Computed values

a Pca2_1 ZrO2 (001) slab in vacuum (12 cation layers) (polar c axis, F⁻ adsorption on the positive face and F-for-O substitution on the negative face, 1 of each per 27 Å² surface cell) was studied in r²SCAN+rVV10 (remark: not checked against measurements), where its mean bond length in cation layer 7 (counted from the polarization's positive face) equals 2.149 Å, its mean bond length in cation layer 8 (counted from the polarization's positive face) equals 2.149 Å, its mean bond length in cation layer 9 (counted from the polarization's positive face) equals 2.149 Å, its mean bond length in cation layer 10 (counted from the polarization's positive face) equals 2.149 Å, its mean bond length in cation layer 11 (counted from the polarization's positive face) equals 2.149 Å and its mean bond length in cation layer 12 (counted from the polarization's positive face) equals 2.101 Å.

Within r²SCAN+rVV10, an unsupported (101) nanosheet comprising 8 cationic layers of t-HfO2 (P42/nmc) (4 oxygen per 45 Å² of each face exchanged for 2 fluorine apiece, indices for lattice parameters 3.6, 3.6 and 5.2 Å) (remark: not checked against measurements; it may have no barrier to the lower form; only metastable) is found to have a mean bond length in cation layer 7 (counted from the face with the higher vacuum level) of 2.112 Å and a mean bond length in cation layer 8 (counted from the face with the higher vacuum level) of 2.115 Å.

a free-standing (101) film of 12 cation layers cut from polar orthorhombic (Pca21) Hf0.5Zr0.5O2 (polar axis c, Hf and Zr in alternate planes, with 1 × (F⁻ added on the positive face and O replaced by F on the negative face) per 37 Å² cell) was studied in r²SCAN+rVV10 (remark: not checked against measurements), where its mean bond length in cation layer 7 (counted from the polarization's positive face) equals 2.139 Å, its mean bond length in cation layer 8 (counted from the polarization's positive face) equals 2.138 Å, its mean bond length in cation layer 9 (counted from the polarization's positive face) equals 2.136 Å, its mean bond length in cation layer 10 (counted from the polarization's positive face) equals 2.138 Å, its mean bond length in cation layer 11 (counted from the polarization's positive face) equals 2.136 Å and its mean bond length in cation layer 12 (counted from the polarization's positive face) equals 2.055 Å.